DFT results

## isolated system of one neutral chlorine atom and one neutral bismuth atom, lowest state found, E(AB) − E(A) − E(B)
scalar-relativistic Hartree-Fock results
remark: not checked against measurements
E_int at R = 0.7 Å: 701.3 eV
E_int at R = 0.8 Å: 430.4 eV
E_int at R = 0.9 Å: 274.3 eV

## isolated neutral In–In diatomic system, lowest state found, E(AB) − E(A) − E(B)
scalar-relativistic r2SCAN results
remark: not checked against measurements
E_int at R = 2.4 Å: -0.805 eV
E_int at R = 2.6 Å: -1.199 eV

## isolated system of one neutral sulfur atom and one neutral potassium atom, lowest state found, E(AB) − E(A) − E(B)
scalar-relativistic r2SCAN results
remark: not checked against measurements
E_int at R = 0.15 Å: 10692.4 eV
E_int at R = 0.2 Å: 6137.2 eV
E_int at R = 0.25 Å: 3896.2 eV
E_int at R = 0.3 Å: 2694.4 eV
E_int at R = 0.35 Å: 1877.0 eV
E_int at R = 0.4 Å: 1329.2 eV

## an isolated pair of neutral P and Cd atoms, lowest electronic state found, relative to the separate atoms
scalar-relativistic CCSD(T) results
remark: not checked against measurements; less sure, as one determinant describes the pair poorly
E_int at R = 0.6 Å: 774.3 eV